Calculated properties

A neutral Cu vacancy in ScCuIn [P63/mmc] (36-atom cell) was studied in HSE06 hybrid DFT, where its density of states within about 0.4 eV of the Fermi level equals 0.508 states/eV per atom. Within GGA-PBEsol, FeRu₃Co₂Ni₂ [Fmm2] is found to have a net moment of 0.6 μB per atom. Within DD-RSH-CAM, a Se-on-Te substitution in NaAu₃TiTe₄ [P4̄3m] (on 1 of 16 sublattice sites) is found to have a computed widest gap near the Fermi level of 1.567 eV and a computed gap between filled and empty levels of 1.567 eV. Within DFT-LDA, a neutral Cd vacancy (site 4 of 4) in MgCd2S2Se [Cm] (36-atom cell, from the pure elements) (remark: doubtful: it includes the strain energy of another functional's geometry) is found to have a defect formation energy of 3.8 eV. Within GGA-PBEsol, a neutral N-site vacancy (next to 4 Hf and 2 Sc) in Sc₃Hf₅N₈ [R3̄m] (vs. pure elements, 32 atoms/cell) is found to have a defect formation energy of 3.8 eV. The (010) surface of Ti2N2O [Cmc21] (9.0 Å film) was studied in N12-SX, where its computed band gap equals 3.3 eV. A Ru-on-Ti substitution (site 1 of 2) in hexagonal BaTiO₃ [P6₃/mmc] (on 1 of 6 sublattice sites) was studied in r2SCAN meta-GGA, where its net spin moment of the cell equals 2 μB and its largest spin moment on one atom equals 1.438 μB. Within GGA-PBEsol, Y₄ZnC₂Bi [P6̄m2] is found to have an elastic constant C33 of 95.26 GPa, an elastic constant C44 of 23.41 GPa, a Poisson's ratio (Hill average) of 0.326, a longitudinal speed of sound in a polycrystal of 4.258 km/s, a transverse speed of sound in a polycrystal of 2.164 km/s and an elastic Debye temperature of 261.1 K. Within r2SCAN meta-GGA, a Cl-on-Se substitution (site 2 of 2) in Ba₅SSe₄ [Immm] (on 1 of 20 sublattice sites) is found to have a substitution energy of 0.1 eV. The (11-20) surface of LaIrNi2 [R3m] (4.2 Å film) was studied in GGA-PBEsol, where its surface energy equals 1.8 J/m². Au3Al3SeS5 [Cm] was studied in HSE06 hybrid DFT, where its computed band gap equals 2.4 eV. Bi substituting for Nb (site 1 of 2) in Hf2ZrNb2S10 [P3m1] (1 in 6) was studied in PET-OMat-S (machine-learned potential) (remark: doubtful: it includes the strain energy of another functional's geometry), where its substitution energy equals 2.5 eV. the Ta₂NbW₃Mo₆ (001) surface [Immm] (13.4 Å thick film) was studied in r2SCAN meta-GGA (remark: doubtful), where its density of states within about 0.2 eV of the Fermi level equals 0.566 states/eV per atom. A neutral Ga vacancy (site 3 of 3) in Sc2RhGa8 [Cmmm] (33-atom cell, from the pure elements) was studied in r2SCAN meta-GGA, where its defect formation energy equals 1.2 eV. The (10-10) surface of Fr2ThI6 [P-3m1] (21.8 Å film) was studied in MS2 (remark: doubtful: it includes the strain energy of another functional's geometry), where its surface energy equals 0.1 J/m². The (11-20) surface of Rb4KH5 [R-3m] (8.3 Å film) was studied in GGA-PBEsol, where its electron affinity equals 0.8 eV.